DFT results

GaZn3Ti2 (space group Pmm2) by DFT (r2SCAN) → imaginary part of the interband dielectric function at 3 eV 11, imaginary part of the interband dielectric function at 5 eV 22